Computed values

DD-PBE0 on HSE06 geometries run on 2H-AlN, substitutional Si on the N site, charge +1, spin 1, about Cs symmetry, nucleus: Al with 4 N at 1.86 to 1.93 Å, 4.7 Å from the atom with the most spin, mean of 2 alike (remark: the isotropic part lacks core polarization) finished: isotropic hyperfine parameter a for ²⁷Al = 5.66 MHz, ²⁷Al anisotropic hyperfine constant b (A∥ = a + 2b) = 0.98 MHz